- alpha-cristobalite GeO<sub>2</sub> (No. 92), gallium dopant on a germanium site (Ga<sub>Ge</sub>), 1 in 8: OFR2 total spin moment per cell 1 Bohr magnetons, max. atomic spin moment m<sub>s</sub> 0.176 Bohr magnetons
- scheelite-type SrMoO<sub>4</sub> (No. 88), silver dopant on a strontium site (Ag<sub>Sr</sub>), 1 in 4: GGA-PBEsol total spin moment per cell 1 Bohr magnetons, max. atomic spin moment m<sub>s</sub> 0.384 Bohr magnetons
- BaTiAs<sub>2</sub>O<sub>8</sub> (No. 147), chlorine dopant on an oxygen site (Cl<sub>O</sub>) (4-fold site), 1 in 24: rVV10 total spin moment per cell 1 Bohr magnetons, max. atomic spin moment m<sub>s</sub> 0.218 Bohr magnetons
- CsLiHgSe<sub>2</sub> (No. 119), cobalt dopant on a lithium site (Co<sub>Li</sub>), 1 in 5: PBEsol+SOC (remark: doubtful: the moment doesn't fit the electron count, so bands are partly filled on this k-mesh) total spin moment per cell 2.708 Bohr magnetons, max. atomic spin moment m<sub>s</sub> 2.100 Bohr magnetons, largest single-atom μ<sub>orb</sub> (magnitude) 0.264 Bohr magnetons
- hexagonal La<sub>2</sub>O<sub>3</sub>, silicon dopant on an oxygen site (Si<sub>O</sub>) (6-fold site), 5.56% Si: r²SCAN total spin moment per cell 2 Bohr magnetons
- Al6C3N2 (R-3m), S substituting for C (6-fold site), 1 in 12: r2SCAN+D4 (remark: doubtful) total spin moment per cell 0.444 Bohr magnetons, max. atomic spin moment m<sub>s</sub> 0.018 Bohr magnetons
- ScAs3S6 (P21/m), P substituting for S (site 2 of 6), 1 in 24: BEEF-vdW total spin moment per cell 0.998 Bohr magnetons, max. atomic spin moment m<sub>s</sub> 0.284 Bohr magnetons
- Al<sub>7</sub>P<sub>5</sub>As<sub>2</sub> (No. 8), neutral phosphorus antisite on the aluminum site (P<sub>Al</sub>) (site 2 of 7), 42-atom cell: GGA-PBEsol (remark: doubtful: the moment doesn't fit the electron count, so bands are partly filled on this k-mesh) total spin moment per cell 0.725 Bohr magnetons, max. atomic spin moment m<sub>s</sub> 0.061 Bohr magnetons